Computed values

AlMe2Cl adsorbed on bare tetragonal SrTiO3(001), TiO2-ended, coverage 0.83 per nm², intact
functional: r²SCAN+rVV10
remark: partly dissociated, with a bond stretched by over 18%; the real surface's reconstruction is left out; at best metastable, as a reacted form is lower in r2SCAN+rVV10
shortest interfacial Cl-Ti bond, adsorbate Cl to substrate Ti: 2.81 Å
shortest interfacial C-Ti bond, adsorbate C to substrate Ti: 2.24 Å
shortest interfacial Al-O bond, adsorbate Al to substrate O: 1.88 Å
largest change in Al–C bond distance upon adsorption: 0.360 Å
largest change in Al–Cl bond distance upon adsorption: 0.211 Å

Cl atom adsorbed on bare TiC(100), coverage of 0.82 × 10¹⁴ cm⁻²
functional: r²SCAN+rVV10
shortest interfacial Cl-Ti bond, adsorbate Cl to substrate Ti: 2.32 Å

SiHCl₃ adsorbate on a Si/Ti-terminated (131) slab of C54-type TiSi₂ (bulk axes a < b < c)
functional: rev-vdW-DF2
nearest-neighbour Cl_ads–Ti_surf distance: 2.65 Å
longest Cl–Si bond in the adsorbed species: 2.10 Å
Si-H bond length of the adsorbed species: 1.48 Å

Cl₂ adsorbed on bare rutile-phase TiO₂(110), non-dissociative adsorption, θ = 0.87 nm⁻²
functional: r²SCAN+rVV10
shortest interfacial Cl-Ti bond, adsorbate Cl to substrate Ti: 2.97 Å
largest Cl-Cl bond length change upon adsorption: 0.000 Å